Calculations on Al_Sn point defect in unsupported puckered 2D SnSe with r²SCAN+rVV10 (remark: not checked against measurements) yield a neutral formation energy from fcc Al and α-Sn of -0.09 eV.
Calculations on the reaction Rh(EtCp)(cod)* → Rh(EtCp)* + cod* on Rh(211) precovered with 1.1 (EtCp) per nm² (1.78 nm² cell, cod: 1,5-cyclooctadiene) with harmonic transition-state theory on rev-vdW-DF2 (remark: this method missed its lab check on clean surfaces' barriers; an adsorbate's ring lies on the surface, and has nearly left its metal; DFT didn't follow the whole path; may be too fast, as any rise to the separated fragments isn't counted) yield a log10 of the forward rate coefficient in s⁻¹ at 200 °C of 11.1, a log10 of the forward rate coefficient in s⁻¹ at 300 °C of 11.2 and a log10 of the forward rate coefficient in s⁻¹ at 400 °C of 11.3.
With RPBE, we obtain for V_W-V_Si divacancy in WSi2 (I4/mmm) (remark: the same calculation in r2SCAN missed its lab check on diffusion in compounds; a lower path may exist; uses lower magnetic states in which it wasn't relaxed; may not be converged with the cell's size) a Q⊥c (formation plus migration), stoichiometric crystal at 300 °C of 6.98 eV and an activation energy for diffusion along c (formation + migration), stoichiometric crystal at 300 °C of 8.37 eV.
Calculations on Gd/Si co-doped HfO2 (12.5/6.25 cat.%, antipolar o-phase, Pbca) with 3.12% of its O sites vacant for charge balance (zero pressure, one Hf26Gd4Si2O62 SQS) with r²SCAN+rVV10 yield an ECN(Gd) of 6.8, an average bond length of Gd of 2.315 Å, an ECN(Hf) of 6.4, an average bond length of Hf of 2.118 Å, an ECN(Si) of 4.9 and an average bond length of Si of 1.734 Å.